DFT results

At the HSE06 on r2SCAN geometries level, an O atom (bonded to 1 In and 3 Ga; 3.16 Å from the defect) at an O vacancy (charge 0; the missing O was bonded to 2 In, 1 Ga and 1 Zn; nearest metals In at 1.8 Å, Zn at 1.9 Å, Ga at 2.2 Å, In at 2.7 Å and Zn at 3.2 Å) in InGaZnO4 (amorphous) (remark: such values missed their lab check; a learned potential made the glass) shows a ¹⁷O quadrupolar coupling constant C_Q of -2.99 MHz.